{"compound": "intermediate of the gas-phase ligand exchange Ni(acac)2 + AlH(CH3)2 → NiH(acac) + Al(acac)(CH3)2", "system": "triplet, with both the old and the new bonds; acac: acetylacetonate", "method": "ωB97X-D3(BJ)", "d(Ni–O) for the bond broken by the reaction [Å]": 2.03, "MBO of the Ni–O bond that breaks in the reaction": 0.63, "d(Al–H) for the bond broken by the reaction [Å]": 1.71, "MBO of the Al–H bond that breaks in the reaction": 0.56, "d(Ni–H) for the bond formed by the reaction [Å]": 1.73, "bond order (Mayer) of the Ni–H bond formed on going from reactants to products": 0.42}
{"compound": "gas-phase ligand exchange Ni(dmap)2 + AlH3 → NiH(dmap) + AlH2(dmap)", "system": "dmap: 1-dimethylamino-2-propoxide", "method": "ωB97X-D3(BJ)", "R_Ni–O (reacting bond in reactant 1) [Å]": 1.84, "Mayer bond order in reactant 1 of the Ni–O bond involved in the reaction": 1.19, "atomic charge of Ni in the first reactant from Hirshfeld population analysis [e]": 0.17, "second reactant's reacting Al–H bond length [Å]": 1.59, "Mayer bond index for the Al-H bond that reacts in the second reactant": 0.95, "q_Hirshfeld(Al) in reactant 2 [e]": 0.49}